Calculated properties

Within r2SCAN meta-GGA, an O atom (bonded to 1 In and 2 Ga; 3.72 Å from the defect) at interstitial H (charge -1; as a hydroxyl; nearest metals Ga at 2.5 Å, Ga at 2.6 Å, Ga at 2.8 Å, Ga at 3.0 Å and Ga at 3.2 Å) in amorphous In-Ga oxide (In:Ga = 1:5) (remark: such values missed their lab check; a learned potential made the glass; metals trap two of the electrons, and in HSE06 such forms are almost never as stable as charge +1; includes a lasting rearrangement of the glass) is found to have an electric quadrupole coupling constant C_Q of the O-17 nucleus of 5.68 MHz and an electric field gradient asymmetry parameter of 0.86.

SnSSe stacked AbC AcB on a ZrS2 layer, its S side down and Se side up (S-Sn-Se) (anion positions in capital letters, lowest plane first, strained to remove the lattice mismatch) was studied in rev-vdW-DF2 (remark: not checked against measurements; sensitive to the choice of valence shells), where its distance from the top atomic plane of the lower layer to the bottom atomic plane of the upper layer equals 2.928 angstrom.

The etch step *GeBr2 + HBr(g) → *GeBr2-Br + H (on 1 O) (HBr splitting its H-Br bond; once the site has reacted with 2 HBr) on pristine (110) facet of rutile-phase GeO2 (1.07 nm² surface cell) was studied in r2SCAN+rVV10 (remark: sensitive to the slab's thickness), where its highest occupied orbital energy of the initial slab on the absolute vacuum scale equals -7.39 eV, its lowest unoccupied level of the slab relative to the vacuum level before reaction equals -5.17 eV and its dipole change Δμ per cell along the outward surface normal (TS minus starting surface) equals -0.31 e Å.

the Langmuir–Hinshelwood step SiH4* + F* → SiH3* + HF* on the (111) surface of Rh precovered with 11.9 F per nm² (surface cell area 1.01 nm²) was studied in rev-vdW-DF2 (remark: a lower path, on which other bonds change too, may exist), where its length of the breaking Si-H bond in the transition state equals 1.93 angstrom, its forming H-F bond distance at the TS equals 1.46 angstrom, its ν‡ (magnitude of the imaginary frequency, fixed slab) equals 363 cm⁻¹, its net atomic Bader charges summed over the adsorbate in the transition state equals 0.12 e and its E_ZPE(TS) − E_ZPE(IS) equals -0.06 eV.

Within r2SCAN meta-GGA, carbon-site zinc (Zn_C) in zirconium carbide (Fm-3m) (element-rich limits at μi = μi(pure element) or where a vacancy formation energy reaches zero, other compounds neglected) (remark: not checked against measurements) is found to have a Zn impurity formation energy in the Zr-rich limit, referenced to bulk Zn of 2.15 eV and a Zn impurity formation energy in the C-rich limit, referenced to bulk Zn of 3.29 eV.

the reaction Ni(Me-amd)* → Ni(CH3NC(CH3)NCH2)* + H* on Al-terminated Ni2Al3(10-11) (Me-amd: N,N'-dimethylacetamidinate) was studied in optB88-vdW//rev-vdW-DF2 (remark: the same calculation in rev-vdW-DF2 missed its lab check; the barrier may be too low, as DFT didn't follow the whole path), where its activation energy from the adsorbed reactant equals 0.74 eV.

Within r2SCAN on r2SCAN+rVV10 geometries, the reaction La-O + HBr → La-Br + H-O of one molecule with one La-O bond in glassy La2Si2O7 (one scissile bond of 2.64 Å chosen for a low-energy product, 9 O around the attacked La, 3 La around the leaving O at 95° and 138° to the scissile bond) (remark: the same calculation in r2SCAN+rVV10 missed its lab check on reaction energies; a learned potential made the glass; other bonds change too; the search is unsure in glasses with a metal; the molecule falls apart with no barrier; the attacked bond doesn't fully break) is found to have an energy of the product minus that of the free molecule plus the empty glass of -1.54 eV.

Within GGA-PBEsol, the band of the O-H stretch of weakly hydrogen-bonded OH bonded to Si (the 3rd highest in wavenumber of 3 such; one mode per cell) at the reacting site after the step O-H* + HfCp2Cl2 → O-Hf(C5H5)2Cl* + HCl on hydroxylated α-cristobalite SiO2(101) (single silanols, 4.9 OH/nm²) (cell area 1.6 nm²) (remark: such values missed their lab check in r2SCAN+rVV10; the product may have lower forms) is found to have a harmonic frequency ω of 3501 cm⁻¹.

gaseous BClBr (name: bromochloroboron) was studied in binary-encounter-Bethe (BEB) theory on Hartree-Fock orbitals with an ωB97M-V threshold (remark: this method missed its lab check), where its peak electron-impact TICS equals 8.72 Å².

Within r2SCAN meta-GGA, a Ga atom (bonded to 4 O; 4.00 Å from the defect) at an O vacancy holding two H (charge 0; as two H on metals; the missing O was bonded to 2 Ga and 2 Zn; nearest metals Ga at 2.2 Å, Ga at 2.4 Å, Zn at 2.5 Å, Zn at 2.6 Å and Ga at 3.6 Å) in a-Ga-Zn-O (cation ratio Ga:Zn = 2:1) (remark: not checked against measurements; a learned potential made the glass; with the core hole its sign may differ) is found to have a Ga 1s binding energy shift in the initial-state approximation, relative to the Ga mean in the pristine film of -0.33 eV and a Ga 1s binding energy shift without final-state effects, relative to the same atom in the absence of the defect of -0.15 eV.

Ru(C6H6)(chd) adsorbed on Ru(10-15) precovered with 5.9 O per nm² (1.69 nm² cell, chd: 1,3-cyclohexadiene) was studied in optB88-vdW//rev-vdW-DF2 (remark: the same calculation in rev-vdW-DF2 missed its lab check on clean surfaces; the layer rearranges into a higher form than its reference, and a lower one may exist; an adsorbate's ring lies on the surface, and has nearly left its metal; an adsorbed state may be short-lived; the search may have missed a lower arrangement of the layer), where its coverage-induced change in adsorption energy from the clean surface (positive if weaker) equals 0.60 eV.

Hf on Y's site next to Si on Y's site in cubic Y2O3 (Ia-3) (charge -2, C1 symmetry, local vibrational mode: the only one found about its light atoms, mainly a stretch of O-Si) was studied in r2SCAN meta-GGA (remark: its lab check passed, but had no case like this), where its harmonic frequency ω equals 676 cm⁻¹, its harmonic wavenumber for ²⁸Si → ³⁰Si isotopic substitution at the Si atom of the defect equals 672 cm⁻¹ and its harmonic wavenumber after ¹⁶O → ¹⁸O isotopic substitution of one oxygen atom 1.76 Å from the defect's silicon equals 656 cm⁻¹.

Within PBEsol at r2SCAN's lattice, an iron–beryllium defect pair (Fe_Ga–Be_i) in gallium nitride (charge +1, Cs symmetry, local vibrational mode: the highest of 7) is found to have a harmonic frequency ω of 907 cm⁻¹.

Within DFT-LDA, Ba-substituted polar orthorhombic Hf0.5Zr0.5O2 with Ba on 3.12% of cation sites and 1.56% of the O sites vacant to compensate it (in-plane cell vectors of the polar phase's (111) plane scaled by +3% biaxial strain, own orientation of lowest energy, one special quasi-random Zr16Hf15BaO63 cell) (remark: not checked against measurements) is found to have a calculated band-gap energy (counting any defect levels) of 3.8 eV.

Within harmonic transition-state theory on r2SCAN+rVV10//rev-vdW-DF2, the reaction CuO(iPr-amd)* → CuO* + iPr-amd* on Cu(111) (iPr-amd: N,N'-diisopropylacetamidinate) (remark: the same calculation in rev-vdW-DF2 missed its lab check on barriers; the saddle has no imaginary mode on a rigid slab) is found to have a base-10 logarithm of the forward reaction rate constant in s⁻¹ at 200 °C of 3.7, a base-10 logarithm of the forward reaction rate constant in s⁻¹ at 300 °C of 5.3, a base-10 logarithm of the forward reaction rate constant in s⁻¹ at 400 °C of 6.4 and a common logarithm of the rate constant of the back reaction in s⁻¹ per site, at 300 °C and unit coverages of 11.8.

gaseous RuH(CO)4 (name: tetracarbonylhydridoruthenium) was studied in binary-encounter-Bethe (BEB) theory on G0W0 levels//ωB97X-D3(BJ) (remark: not checked against measurements), where its electron-impact ionisation rate coefficient for Maxwellian electrons at kT = 2 eV equals 5.2e-16 m³/s, its electron-impact ionisation rate coefficient for Maxwellian electrons at kT = 3 eV equals 3.6e-15 m³/s, its electron-impact ionisation rate coefficient for Maxwellian electrons at kT = 5 eV equals 2.1e-14 m³/s and its electron-impact ionisation rate coefficient for Maxwellian electrons at kT = 10 eV equals 1.1e-13 m³/s.

Within r2SCAN+rVV10, the etch step *TaOF + *F → TaOF2(g) (the Ta is an adatom, and takes F from the terrace) on Ta(110) with 0.8 F per nm² on its terrace (1.23 nm² cell) is found to have a Bader charge of the reacting F atom in the activated complex of -0.80 e.

Within ωB97X-D3(BJ), the protolysis WOCl4 + CH3C(O)OH → WO(CH3C(O)O)Cl3 + HCl (gas phase) is found to have an interatomic distance R(W-O) of the newly created bond in the first product of 2.04 angstrom, a Mayer bond order of the new W-O bond in the first product of 1.09, a partial atomic charge (Hirshfeld) on W in product 1 of 0.71 e, a length of the new hydrogen–chlorine bond in the second reaction product of 1.28 angstrom and a H–Cl Mayer bond order in the second product (new bond) of 0.99.

the dissociation of adsorbed Si3H8 into adsorbed SiH3SiH2SiH2 and H on the Si/Ti-terminated Ti5Si3(0001) surface was studied in RPBE//rev-vdW-DF2 (remark: not checked against measurements; the program warned about an electronic state; an adsorbate has partly split), where its reaction energy with each species adsorbed separately equals -1.51 eV.

Within B3LYP-D4/C-PCM, the second transition state for Mo–O bond cleavage in MoO2(OH)-OMoO2OH (MoO3 cluster model) by HBr in aqueous solution (3 further explicit waters, etchant at 1 mol/L, its parts already together, a path on which the metal first binds the new group; at this point: Mo-O breaks) (remark: the vibrations don't confirm a saddle) is found to have a molybdenum–oxygen separation along the bond to the leaving group of 3.146 angstrom.

Within LAK on r2SCAN geometries, an O atom (bonded to 1 In and 3 Zn; 3.53 Å from the defect) at interstitial H (charge +1; as a hydroxyl; nearest metals Zn at 2.4 Å, Zn at 2.5 Å, In at 2.6 Å, Zn at 2.6 Å and Zn at 3.0 Å) in a-In-Zn-O (cation ratio In:Zn = 2:1) (remark: such values missed their lab check; a learned potential made the glass) is found to have an electric quadrupole coupling constant C_Q of the O-17 nucleus of 1.74 MHz.

An ordered monolayer of the phosphonic acid C4H11O3P (R-PO(OH)2 → RPO3* + H2, R = butyl) on clean Pt(111) (molecules packed at 3.75 per nm², 1 to a cell) was studied in rev-vdW-DF2 (remark: this kind of calculation missed its lab check; such tilts were far too large), where its inclination of the molecular tails to the surface normal equals 50 °.

the elementary step SiH2OC(CH3)(CHC(CH3)(O))(ads) → acac(ads) + SiH2(ads) on the Ir(100) surface (acac: acetylacetonate) was studied in optB88-vdW//rev-vdW-DF2 (remark: the same calculation in rev-vdW-DF2 missed its lab check; the saddle is mainly another motion than the bond's breaking; further bonds break past the saddle), where its activation energy from the adsorbed reactant equals 0.28 eV.

A surface Ta atom (bonded to 5 N, and to 2 F and W of the adsorbate; level with the adsorbate-free surface's top heavy atom) beside intact adsorbed WF6 on distorted, bare (100) slab of cubic TaN (θ = 0.65 nm⁻²) was studied in PBEsol ΔSCF on r2SCAN+rVV10 geometries (remark: its lab check passed, but had no case like this; the thin slab distorts; the surface is metastable, as it has a lower form; a lower magnetic state wasn't used; the slab is probably too thin, so it may be 0.4 eV off; its calibration, in a metal, may not carry over; a bond of the surface opens), where its Ta 4f7/2 core-level binding energy (CLBE, Fermi-level reference, aligned to one measured peak) equals 23.89 eV.